{"compound": "Ba4N2I", "space_group": "R-3m, #166", "method": "r2SCAN+rVV10", "B0 [GPa]": 28}